Simulation summary

Calculations on a Zn atom (bonded to 4 O at 1.89 to 2.19 Å) in amorphous InGaZnO4 (cooled at 3 K/ps) (defect-free, quenched sample 3) with LAK on r2SCAN geometries (remark: such values missed their lab check; a learned potential made the glass) yield a ⁶⁷Zn NMR quadrupolar coupling parameter C_Q of 29.5 MHz.